Sr2MgPoO6 (P21/c) / r2SCAN / formation energy -2.30 eV/atom
rubidium bismuth fluoride (RbBi₂F₇) (C2/m, #12) / r²SCAN+rVV10 / formation energy -2.72 eV/atom
Tl2MgTe2 (P-3m1) / r²SCAN+rVV10 / formation energy -0.56 eV/atom
H₂O₄Te (P2₁/c, #14) / r²SCAN+rVV10 / formation energy -1.05 eV/atom
Cl₂CuOSr (C2/c, #15) / r2SCAN / formation energy -1.77 eV/atom
cesium lithium lanthanum arsenide (Cs₂LiLaAs₂) (Ibam, #72) / r2SCAN / formation energy -0.93 eV/atom
thallium cerium chloride (Tl₂CeCl₆) (Fm3̄m, #225) / r2SCAN / formation energy -1.79 eV/atom
manganese iron silicide (Mn₃Fe₂Si₃) (P6₃/mcm, #193) / r2SCAN / formation energy -0.37 eV/atom
NiRh intermetallic (I4₁/amd, #141) / PBE / formation energy 0.02 eV/atom
Al₃B₄LaO₁₂ (R32, #155) / r2SCAN / formation energy -3.07 eV/atom
Li6SrON2 (R3m) / r2SCAN / formation energy -0.93 eV/atom
AlKS₄Si (I4̄, #82) / HSE06 / formation energy -1.09 eV/atom
BC₂ClSr (P1, #1) / r2SCAN / formation energy -1.06 eV/atom
gadolinium niobium boride (GdNb₂B₆) (P6₃/mmc, #194) / r2SCAN / formation energy -0.69 eV/atom
lithium tin arsenide (Li₈SnAs) (P3̄m1, #164), no spin / PBE / formation energy -0.41 eV/atom
Cl₂NbSSe (Cm, #8) / r²SCAN+rVV10 / formation energy -1.22 eV/atom